Simulation summary

scandium indium sulfide (Sc2InS) [R-3m, No. 166]; DFT-HSE06; D(E) averaged from about 0.4 eV below to about 0.4 eV above EF: 0.375 states/eV per atom
TiNb intermetallic [P4/nmm, No. 129]; DFT-r2SCAN; mean atomic volume: 17.6 Å³ per atom
iron silicide (Fe5Si) [P4/mmm, No. 123], Pb on the Si site (Pb_Si), 1 in 4; DFT-PBEsol; D(E) averaged from about 0.4 eV below to about 0.4 eV above EF: 1.023 states/eV per atom; near-EF spin polarization: 12.75 %; total spin moment ms of the cell: 37.77 Bohr magnetons; maximum spin magnetic moment on a single atom: 2.538 Bohr magnetons
LaRh6Ge4 [P-6m2], neutral Ge vacancy (9-fold site), 33-atom cell; HISS; D(E) averaged from about 0.4 eV below to about 0.4 eV above EF: 0.341 states/eV per atom